First-principles data

Compound, Case, Functional, Remark, Isotropic N-14 hyperfine coupling of the atom with the most spin (charge state +3) [MHz]
O vacancy with 2 N in place of 2 O beside it near the interface of orthorhombic Hf0.5Zr0.5O2(100) on amorphous SiO2, located 0.7 Å inside the orthorhombic Hf₀.₅Zr₀.₅O₂ layer from interface 1, HSE06, one site in one model; involves a charge at which two N have bonded as N2 or its anion; the defect moves or rebonds away from this site; this method missed its lab check, 19.2